orthorhombic Mn$_{2}$TaTi$_{4}$V$_{3}$ [Amm2, orthorhombic] / HSE12s (remark: doubtful: the cell and its end members may not have kept one structure) / formation energy referenced to the I4/mmm phases of Ti$_{2}$V$_{2}$Mn and Ti$_{2}$Ta$_{2}$Mn 59.23 meV atom⁻¹